Calculated properties

indium interstitial near the heterointerface of an amorphous Al2O3 film on amorphous InGaZn4O7, 0.7 Å inside a-InGaZn4O7 from interface 2, O coordination number 5 (q = +3) and 5 (q = +1)
functional: DFT-HSE06
remark: one site in one model; one charge is only metastable; the glass itself may hold the carrier; includes a wider rearrangement of the stack; the defect moves or rebonds away from this site; this method missed its lab check
(+2/+1) charge transition level above the a-InGaZn4O7 VBM: 2.57 eV
depth of the (+2/+1) defect level below the conduction band edge of amorphous InGaZn4O7: -0.09 eV
(+2/+1) charge transition level above the a-Al2O3 VBM: 2.69 eV
depth of the (+2/+1) defect level below the conduction band edge of amorphous Al2O3: 2.75 eV

Al-on-Hf substitutional defect near the amorphous HfO2/amorphous InGaZn4O7 heterointerface, 1.0 Å from interface 1 in a-HfO2, coordinated by 5 O
functional: DFT-HSE06
remark: one site in one model; a metastable level; involves a charge at which the stack's own anions bond to each other; not converged with the cell's size; this method missed its lab check
(+1/0) charge transition level above the a-InGaZn4O7 VBM: 1.78 eV
depth of the (+1/0) defect level below the conduction band edge of amorphous InGaZn4O7: 0.69 eV
(+1/0) charge transition level above the a-HfO2 VBM: 1.51 eV
depth of the (+1/0) defect level below the conduction band edge of amorphous HfO2: 4.04 eV